Simulation summary

With PBEsol+SOC, we obtain for Co5CuAl4 (P4/mmm) a density of states within about 0.2 eV of the Fermi level of 0.712 states/eV per atom, a largest spin moment on one atom of 0.438 μB and a largest orbital moment on one atom, in size of 0.023 μB.
With HSE12s, we obtain for Al3Ga3In2As8 (P3m1, no. 156) (P3m1-ordered, unlike-pair fraction 30%) a computed band gap of 1.02 eV.